First-principles data

With PBEsol + SOC + Landauer transport, we obtain for O at the Σ17 (530)[001] symmetric tilt grain boundary in bcc W (interstitial, 3.42 solute atoms per nm²) (remark: the same calculation in r2SCAN missed its lab check on pure metals' clean boundaries; the solute changed the boundary's structure; the functionals differ widely on the added resistance; may not be converged) an additional specific resistance due to the solute of -0.080 fΩ m², a resistance-area product of 1.55 fΩ m², a R̄ of 54.7 % and an area-normalised Landauer conductance, G/A of 0.3540 ×10¹⁵ S/m².